Computed values

MnPt2Ni3 (Pmmm) | DFT-PBEsol | computed band gap: 0.0 eV
MnCo₃Pt₂Ni₂ (P-4m2), 4 GPa | MS-B86bl | computed band gap: 0.0 eV
ZrFeNi6 (P4/mmm) | DFT-r2SCAN | computed band gap: 0.0 eV
ordered Cd₀.₅Hg₀.₂₅Zn₀.₂₅S (Pm), -1.5% biaxial strain parallel to (001) | DFT (LDA) | computed band gap: 0.5 eV
ordered Cd₀.₆₂₅Hg₀.₃₇₅S (P3m1), P3m1 ordered phase, 25% dissimilar pairs | DFT-HSE06 | computed band gap: 1.1 eV
A15 Nb₃Au | rSCAN | computed band gap: 0.0 eV [experiment: band gap = 0 eV (A15, a metal, no gap)]
Si (silicon) (C2/m) | evGW@r2SCAN | computed band gap: 0.9 eV [experiment: Si (phase not stated): band gap = 1.12 eV (near room temperature)]
CuCoC₄N₄Se₄ (I-4) | HISS (remark: doubtful) | computed band gap: 0.6 eV
Bi2CN2O2 (P-3m1) | HSEsol | computed band gap: 2.8 eV
C₇H₃ClN₂O₂ (P-1) | GW (G0W0 from HSE06) | computed band gap: 6.1 eV
PbGe3C2 (P3m1), -2.25% biaxial strain in the (11-20) plane, other dimensions held | DFT-HSE06 | computed band gap: 0.0 eV
GdCuAl₄Ge₂ (R-3m), in the unit cell of GdAuAl₄Ge₂ | DFT-HSE06 | computed band gap: 0.0 eV